{"formula": "BaSrZn2SiSn", "sg": "P3m1, No. 156", "case": "(11-20) slab, 8.9 Å slab", "xc": "r2SCAN+SOC", "electron affinity (EA) [eV]": 2.98}
{"formula": "WZ AlAs", "case": "(11-20) slab, 18.0 Å slab", "experiment": "AlAs (zincblende, F-43m): electron affinity = 3.5 eV (298 K)", "xc": "DFT-PBEsol", "electron affinity (EA) [eV]": 3.92}